adsorbate-free Cu(111), surface Cu atom (bonded to 9 Cu, and to O of the adsorbate; 0.1 Å above the adsorbate-free surface's top heavy atom; one of 4 alike) beside intact adsorbed O2, 1.14 nm⁻² coverage | RPBE ΔSCF on r²SCAN+rVV10 geometries | core-level Cu 2p3/2 binding energy (from the Fermi level, calibrated to one measured line) 932.36 eV | core-level Cu 2p3/2 binding-energy shift (relative to the substrate's own line) -0.45 eV